Calculated properties

magnesium monoxide (MgO), Cu replacing Mg, charge -1, no free-carrier scattering, 1e20 defects/cm³ by HSE06 (partly with r²SCAN force constants) + T-matrix and Boltzmann transport (remark: the same calculation in r2SCAN missed its lab check on dopants that give free carriers; the defect's scattering is probably a little low) => κ<sub>L</sub> at 200 K 65.3 W m⁻¹ K⁻¹, κ<sub>L</sub> at 400 K 33.6 W m⁻¹ K⁻¹, κ<sub>L</sub> at 600 K 21.8 W m⁻¹ K⁻¹
4H-carborundum, Hf replacing C, 4H polytype, hexagonal (h) C site, charge +2, Hf relaxed off the site, like an interstitial beside a vacancy, no free-carrier scattering, 1e20 defects/cm³, averaged over directions by PBEsol (partly with r²SCAN force constants) + T-matrix and Boltzmann transport (remark: the same calculation in r2SCAN missed its lab check on dopants that give free carriers; the defect's scattering is probably a little low; from a small supercell, whose images affect the defect strongly) => κ<sub>L</sub> at 200 K 125 W m⁻¹ K⁻¹, κ<sub>L</sub> at 400 K 71.4 W m⁻¹ K⁻¹, κ<sub>L</sub> at 600 K 54.5 W m⁻¹ K⁻¹
wurtzite beryllium monoxide, H interstitial, charge -1, no free-carrier scattering, 1e20 defects/cm³, averaged over directions by r²SCAN + T-matrix and Boltzmann transport (remark: this method missed its lab check on dopants that give free carriers; the defect's scattering is probably a little low) => κ<sub>L</sub> at 200 K 310 W m⁻¹ K⁻¹, κ<sub>L</sub> at 400 K 145 W m⁻¹ K⁻¹, κ<sub>L</sub> at 600 K 99.1 W m⁻¹ K⁻¹
zinc-blende Ge<sub>0.5</sub>Si<sub>0.5</sub>, Ga replacing Ge, ordered model, charge -1, no free-carrier scattering, 1e20 defects/cm³ by HSE06 (partly with r²SCAN force constants) + T-matrix and Boltzmann transport (remark: the same calculation in r2SCAN missed its lab check on dopants that give free carriers; the real, disordered material conducts heat much less well) => κ<sub>L</sub> at 200 K 175 W m⁻¹ K⁻¹, κ<sub>L</sub> at 400 K 89.1 W m⁻¹ K⁻¹, κ<sub>L</sub> at 600 K 59.5 W m⁻¹ K⁻¹
gallium mononitride (GaN), Nb replacing Ga, charge +2, no free-carrier scattering, 1e20 defects/cm³, averaged over directions by PBEsol (partly with r²SCAN force constants) + T-matrix and Boltzmann transport (remark: the same calculation in r2SCAN missed its lab check on dopants that give free carriers; the defect's scattering is probably a little low; from a small supercell, whose images affect the defect strongly) => κ<sub>L</sub> at 200 K 220 W m⁻¹ K⁻¹, κ<sub>L</sub> at 400 K 108 W m⁻¹ K⁻¹, κ<sub>L</sub> at 600 K 73.7 W m⁻¹ K⁻¹
indium mononitride (InN), Sb replacing In, charge +2, no free-carrier scattering, 1e20 defects/cm³, averaged over directions by PBEsol (partly with r²SCAN force constants) + T-matrix and Boltzmann transport (remark: the same calculation in r2SCAN missed its lab check on dopants that give free carriers; the defect's scattering is probably a little low; the host's gap nearly or wholly closes in this functional) => κ<sub>L</sub> at 200 K 117 W m⁻¹ K⁻¹, κ<sub>L</sub> at 400 K 57.3 W m⁻¹ K⁻¹, κ<sub>L</sub> at 600 K 37.4 W m⁻¹ K⁻¹
gallium monophosphide (GaP), F replacing P, neutral, F relaxed off the site, like an interstitial beside a vacancy, 1e20 defects/cm³ by PBEsol (partly with r²SCAN force constants) + T-matrix and Boltzmann transport (remark: the same calculation in r2SCAN missed its lab check; rough, as an atom is too loosely held to be harmonic) => κ<sub>L</sub> at 200 K 40.6 W m⁻¹ K⁻¹, κ<sub>L</sub> at 400 K 23.3 W m⁻¹ K⁻¹, κ<sub>L</sub> at 600 K 17.1 W m⁻¹ K⁻¹
corundum (aluminum(III) oxide), As replacing Al, charge -2, As relaxed off the site, no free-carrier scattering, 1e20 defects/cm³, averaged over directions by r²SCAN + T-matrix and Boltzmann transport (remark: this method missed its lab check on dopants that give free carriers; the defect's scattering is probably a little low) => κ<sub>L</sub> at 200 K 40.3 W m⁻¹ K⁻¹, κ<sub>L</sub> at 400 K 19.6 W m⁻¹ K⁻¹, κ<sub>L</sub> at 600 K 13.8 W m⁻¹ K⁻¹